Calculated properties

Crystal & Space group & System & Method & Remark & Result \\
\hline
am-InGaZnO$_4$ with a surface OH concentration of 6.9 per nm² & - & surface O atom (bonded to H, Ga and Zn, and to Mo of the adsorbate; 0.3 Å below the adsorbate-free surface's top heavy atom) beside intact adsorbed MoO2Cl2, surface coverage 0.86 nm⁻² & r²SCAN on r²SCAN+rVV10 geometries & one small patch, and a learned potential made the glass; the surface is metastable, as it has a lower form; partly dissociated, with a bond stretched by over 18%; at best metastable, as a reacted form is lower; a bond of the surface opens & Bader charge of O (ground state) -1.29 e; Bader charge of O (with the core hole, counting its charge) -0.92 e \\
dehydrated a-SiO$_2$ (strained, exposed Si sites, 1.4 free OH nm⁻²) & - & O atom (in CH3O; bonded to C, and to Si of the surface; accepting an H bond from O) of reacted Hf(OMe)4 (split into C3H9HfO3 (on O and Si) and CH3O (on Si)), surface coverage 0.69 nm⁻² & r²SCAN on r²SCAN+rVV10 geometries & one small patch, and a learned potential made the glass; the surface is metastable, as it has a lower form; other products may be lower & Bader charge of O (ground state) -1.38 e; Bader charge of O (with the core hole, counting its charge) -0.77 e; adsorbate's gain of Bader electrons with the core hole (which overstates the charge transfer) 0.13 \\
am-HfO$_2$ with a surface OH concentration of 6.7 per nm² & - & surface O atom (bonded to Hf, and to Mo of the adsorbate; 0.8 Å below the adsorbate-free surface's top heavy atom) beside intact adsorbed MoF6, surface coverage 0.84 nm⁻² & r²SCAN on r²SCAN+rVV10 geometries & one small patch, and a learned potential made the glass; partly dissociated, with a bond stretched by over 18%; a bond of the surface opens & Bader charge of O (ground state) -0.88 e \\
hydroxylated α-Al$_2$O$_3$(0001) termination with 15.3 μ-OH/nm² & - & surface O atom (bonded to 2 Al, and to Ru of the adsorbate; accepting an H bond from O; 0.1 Å below the adsorbate-free surface's top heavy atom) beside the adsorbed product of the step O-H* + RuCp2 → O-Ru(C5H5)* + CpH, surface coverage 0.73 nm⁻² & r²SCAN on r²SCAN+rVV10 geometries & the product may have lower forms & Bader charge of O (ground state) -1.46 e; Bader charge of O (with the core hole, counting its charge) -0.87 e \\
α-quartz GeO$_2$ & - & interstitial H (H$_\text{i}$), charge state +1 & r²SCAN & - & Bader charge of O (one atom 3.7 Å from the defect's centre) -1.25 e \\
monoclinic ZrO2 & P21/c & Ga on Zr's site next to a vacancy of O, charge +1, on the O site with 3 Zr at 2.05 to 2.16 Å, atom: O with 1 Ga at 1.99 Å and 3 Zr at 2.14 to 2.49 Å, 2.0 Å from the defect & r²SCAN & - & Bader charge of O (ground state) -1.37 e; change in the Bader charge of O (from the perfect crystal) -0.01 e \\
bare Ru(0001) & - & O atom (in C4CrO4; bonded to C; one of 2 alike) of reacted Cr(CO)6 (split into C4CrO4 (on Ru) and 2 × CO (on Ru)), coverage 0.99 per nm² & r²SCAN on r²SCAN+rVV10 geometries & other products may be lower; a charge-transfer final state, so the main line may lie higher & Bader charge of O (with the core hole, counting its charge) -0.72 e; adsorbate's gain of Bader electrons with the core hole (which overstates the charge transfer) 0.91 \\
hydroxylated w-ZnO(0001) with a bridging OH coverage of 5.6 nm⁻² & - & O atom (bonded to Mo, and to Zn of the surface) of intact adsorbed MoO2Cl2, surface coverage 0.92 nm⁻² & r²SCAN on r²SCAN+rVV10 geometries & the slab has an unscreened polarization field; partly dissociated, with a bond stretched by over 18%; a bond of the surface opens & Bader charge of O (ground state) -0.97 e; Bader charge of O (with the core hole, counting its charge) -0.65 e; adsorbate's gain of Bader electrons with the core hole (which overstates the charge transfer) 0.34 \\